Simulation summary

Task: estimate the DFT (r2SCAN) result for Ca2ZnMoO6 (P21/c).
Answer: rms displacement along one axis at 0 K (Ca) 0.049 Å, rms displacement along one axis at 0 K (Zn) 0.042 Å, rms displacement along one axis at 0 K (Mo) 0.032 Å and rms displacement along one axis at 0 K (O) 0.057 Å

Task: estimate the DFT (r2SCAN) result for MoRu7 (P-6m2).
Answer: rms displacement along one axis at 0 K (Mo) 0.031 Å and rms displacement along one axis at 0 K (Ru) 0.030 Å

Q: What does r²SCAN+U give for Ti$_{6}$CrO$_{12}$ (P$\bar{1}$)?
A: The rms displacement along one axis at 0 K (Cr) is 0.035 Å, the rms displacement along one axis at 0 K (Ti) is 0.040 Å and the rms displacement along one axis at 0 K (O) is 0.054 Å.

Q: What does DFT (r2SCAN) give for PrZr2F11 (praseodymium zirconium fluoride) (Ibam)?
A: The rms displacement along one axis at 0 K (Pr) is 0.031 Å, the rms displacement along one axis at 0 K (Zr) is 0.033 Å and the rms displacement along one axis at 0 K (F) is 0.069 Å.

Task: estimate the DFT (r2SCAN) result for Ba$_{3}$As$_{2}$O$_{8}$ (R$\bar{3}$m).
Answer: rms displacement along one axis at 0 K (Ba) 0.039 Å, rms displacement along one axis at 0 K (As) 0.036 Å and rms displacement along one axis at 0 K (O) 0.066 Å

Q: What does DFT (r2SCAN) give for GaSc$_{3}$C (Pm$\bar{3}$m)?
A: The rms displacement along one axis at 0 K (Sc) is 0.046 Å, the rms displacement along one axis at 0 K (Ga) is 0.045 Å and the rms displacement along one axis at 0 K (C) is 0.054 Å.

Task: estimate the DFT (r2SCAN) result for Sn$_{3}$O$_{4}$ (P4$_{2}$/mbc).
Answer: rms displacement along one axis at 0 K (Sn) 0.037 Å and rms displacement along one axis at 0 K (O) 0.059 Å

Q: What does r²SCAN+U give for MnOF (C2/m)?
A: The rms displacement along one axis at 0 K (Mn) is 0.039 Å, the rms displacement along one axis at 0 K (O) is 0.056 Å and the rms displacement along one axis at 0 K (F) is 0.061 Å.